First-principles data

optB86b-vdW predicts that indium telluride chloride in Pnnm has a density of 4.83 g/cm³ and a formation energy with respect to competing phases of -14 meV per atom.